DFT results

At the HSE06 on r2SCAN+rVV10 geometries level, wurtzite-phase Al<sub>0.67</sub>Sc<sub>0.33</sub>N in which phosphorus occupies 2.08% of the anion positions (fully relaxed, one Al<sub>32</sub>Sc<sub>16</sub>PN<sub>47</sub> SQS, uniform switching through the layered hexagonal (P6_3/mmc) structure) shows a calculated energy gap (at the transition state) of 2.4 eV.

At the HSE06 on r2SCAN+rVV10 geometries level, AFE Pbca Hf<sub>0.5</sub>Zr<sub>0.5</sub>O<sub>2</sub> containing substitutional N (3.12% of anion sites) and compensating O vacancies (1.56% of O sites) (in-plane lattice fixed to the polar phase's (111) plane at +2% biaxial strain, most stable orientation of this phase, one Hf<sub>16</sub>Zr<sub>16</sub>O<sub>61</sub>N<sub>2</sub> special quasirandom structure) (remark: not checked against measurements) shows a calculated energy gap (counting any defect levels) of 4.6 eV.

According to r2SCAN+rVV10, monoclinic (P21/c) ZrO<sub>2</sub> with S on 1.56% of the anion sites (Zr<sub>32</sub>O<sub>63</sub>S supercell, zero stress) (remark: not checked against measurements) has a calculated energy gap (counting any defect levels) of 3.4 eV.

At the HSE06 on r2SCAN+rVV10 geometries level, sodium- and boron-codoped wurtzite ZnO, with 4.17% and 4.17% of cation sites occupied, respectively (σ = 0, Zn<sub>44</sub>Na<sub>2</sub>B<sub>2</sub>O<sub>48</sub> SQS (one configuration), lowest path found for P reversal of 48 f.u., no constraint on the path) shows a calculated energy gap (at the transition state) of 2.6 eV.

At the LDA level, AbA BcB-stacked Janus bilayer MoSSe (S-Mo-Se/Se-Mo-S) (with +4% biaxial strain applied, stacking notation starts at the bottom, capitals mark anions) (remark: not checked against measurements) shows a calculated energy gap of 0.6 eV.

According to HSE06 on r2SCAN+rVV10 geometries, wurtzite ZnS doped with 41.7% Cd on the cation sites (fully relaxed, single Zn<sub>28</sub>Cd<sub>20</sub>S<sub>48</sub> SQS) (remark: this method missed its lab check) has a calculated energy gap (counting any defect levels) of 2.8 eV.

According to HSE06 on r2SCAN+rVV10 geometries, a bilayer of MoSiGeN4 (N-Si-N-Mo-N-Ge-N from the bottom) in AbBcBbA CbBaBbC stacking (stacking listed bottom to top, anions in uppercase) (remark: not checked against measurements) has a calculated energy gap of 1.4 eV.

At the HSE06 on r2SCAN+rVV10 geometries level, perovskite BaZrO3 with 2 Er for Zr and 1 O vacancy in 8 formula units (lowest arrangement found, stress-free, space group Pmm2) (remark: not checked against measurements; 4f levels left out) shows a calculated energy gap of 4.0 eV.

At the HSE06 on r2SCAN+rVV10 geometries level, rutile TiO2 with 1 Zn for Ti and 2 Ta for Ti in 16 formula units (lowest arrangement found, stress-free, space group Cm) (remark: not checked against measurements; the rutile cell can't hold a distortion that may lower it) shows a calculated energy gap of 3.4 eV.

At the HSE06 on r2SCAN+rVV10 geometries level, Pca2₁ HfO<sub>2</sub> with 12.5% Y on cation sites, compensated by vacancies on 3.12% of O sites (uniform switching with polar-spacer interchange, (001) film, ε<sub>biax</sub> = 0%, one quasirandom Hf<sub>28</sub>Y<sub>4</sub>O<sub>62</sub> cell) shows a calculated energy gap (at the transition state) of 5.6 eV.

According to DD-PBE0 on r2SCAN+rVV10 geometries, rutile TiO2 with 1 Mg for Ti and 2 Sb for Ti in 16 formula units (lowest arrangement found, stress-free, space group Cm) (remark: not checked against measurements; the rutile cell can't hold a distortion that may lower it; its symmetry isn't settled) has a calculated energy gap of 3.2 eV.

At the r²SCAN level, Be-doped antipolar orthorhombic Pbca HfO<sub>2</sub> with 3.12% Be on the cation sites and 1.56% charge-compensating O vacancies on the O sites (in-plane lattice fixed to the polar phase's (001) plane at -2% biaxial strain, most stable orientation of this phase, one Hf<sub>31</sub>BeO<sub>63</sub> special quasirandom structure) (remark: not checked against measurements) shows a calculated energy gap (counting any defect levels) of 4.3 eV.

At the HSE06 on r2SCAN+rVV10 geometries level, polar orthorhombic (Pca21) Hf0.5Zr0.5O2 with Al on 12.5% of the cation sites and W on 6.25% of the cation sites (stress-free, one quasi-random Hf13Zr13Al4W2O64 cell, uniform polarization reversal with oxygen crossing the cation planes, through Pbcm) shows a calculated energy gap (at the transition state) of 3.3 eV.

According to HSE, Pr-doped monoclinic ZrO<sub>2</sub> (P21/c) with Pr on 12.5% of cation sites and charge-compensating vacancies on 3.12% of O sites (fully relaxed, single Zr<sub>28</sub>Pr<sub>4</sub>O<sub>62</sub> SQS) (remark: not checked against measurements; 4f levels left out) has a calculated energy gap (counting any defect levels) of 5.2 eV.

At the HSE06 on r2SCAN+rVV10 geometries level, orthorhombic Pca2_1 HfO<sub>2</sub> with Y and Gd on 6.25% and 6.25% of the cation sites and compensating V_O on 3.12% of the O sites (stress-free boundary conditions, one quasirandom Hf<sub>28</sub>Y<sub>2</sub>Gd<sub>2</sub>O<sub>62</sub> simulation cell, whole-cell polarization switching that swaps polar and spacer layers) (remark: 4f levels left out) shows a calculated energy gap (at the transition state) of 5.6 eV.

According to HSE06 on r2SCAN+rVV10 geometries, Ca/Ge co-doped rocksalt AlN with 25% Ca and 25% Ge on the cation sites (fully relaxed, single Al<sub>24</sub>Ca<sub>12</sub>Ge<sub>12</sub>N<sub>48</sub> SQS) (remark: this method missed its lab check) has a calculated energy gap (counting any defect levels) of 2.9 eV.

At the HSE06 on r2SCAN+rVV10 geometries level, tetragonal (P42/nmc) Hf0.5Zr0.5O2 with Eu on 12.5% of the cation sites and compensating vacancies on 3.12% of the O sites (stress-free, one quasi-random Hf14Zr14Eu4O62 cell) (remark: not checked against measurements; the tetragonal cell is distorted, and is tetragonal only on average; nearer to cubic than to tetragonal; 4f levels left out) shows a calculated energy gap (counting any defect levels) of 5.6 eV.

According to LDA, rock salt ZnO with Se on 8.33% of the anion sites (Zn<sub>48</sub>O<sub>44</sub>Se<sub>4</sub> supercell, zero stress) (remark: the same calculation in HSE06 missed its lab check) has a calculated energy gap (counting any defect levels) of 0.7 eV.

At the HSE06 on r2SCAN+rVV10 geometries level, wurtzite-phase Al<sub>0.67</sub>Sc<sub>0.33</sub>N in which arsenic occupies 2.08% of the anion positions (fully relaxed, one Al<sub>32</sub>Sc<sub>16</sub>N<sub>47</sub>As SQS, uniform switching through the layered hexagonal (P6_3/mmc) structure) shows a calculated energy gap (at the transition state) of 2.3 eV.

According to LDA, Sr-doped antipolar orthorhombic Pbca Hf<sub>0.5</sub>Zr<sub>0.5</sub>O<sub>2</sub> with 6.25% Sr on the cation sites and 3.12% charge-compensating O vacancies on the O sites (in-plane lattice fixed to the polar phase's (001) plane at +2% biaxial strain, most stable orientation of this phase, one Hf<sub>15</sub>Zr<sub>15</sub>Sr<sub>2</sub>O<sub>62</sub> special quasirandom structure) (remark: not checked against measurements) has a calculated energy gap (counting any defect levels) of 3.8 eV.

According to HSE06 on r2SCAN+rVV10 geometries, Be-substituted rocksalt CaO (1 Be_Ca per 16-f.u. cell) (space group R3m, zero stress) (remark: not checked against measurements) has a calculated energy gap of 5.5 eV.

At the HSE06 on r2SCAN+rVV10 geometries level, the tetragonal polymorph of ZrO<sub>2</sub> (P42/nmc) with 6.25% of its cation sites taken by Al and 6.25% by V (fully relaxed, single Zr<sub>28</sub>Al<sub>2</sub>V<sub>2</sub>O<sub>64</sub> SQS) (remark: not checked against measurements; the tetragonal cell is distorted, and is tetragonal only on average) shows a calculated energy gap (counting any defect levels) of 4.0 eV.

According to HSE06 on r2SCAN+rVV10 geometries, Pca2₁ Hf<sub>0.5</sub>Zr<sub>0.5</sub>O<sub>2</sub> with 6.25% Al on cation sites, compensated by vacancies on 1.56% of O sites (film orientation (001), biaxial strain +1%, one Hf<sub>15</sub>Zr<sub>15</sub>Al<sub>2</sub>O<sub>63</sub> SQS, switching path: uniform, via Pbcm, oxygen through the cation planes) has a calculated energy gap (at the transition state) of 4.9 eV.

According to r2SCAN+rVV10, m-phase ZrO<sub>2</sub> (P21/c) containing yttrium at 6.25% and vanadium at 6.25% of all cations (fully relaxed, single Zr<sub>28</sub>Y<sub>2</sub>V<sub>2</sub>O<sub>64</sub> SQS) (remark: not checked against measurements) has a calculated energy gap (counting any defect levels) of 2.2 eV.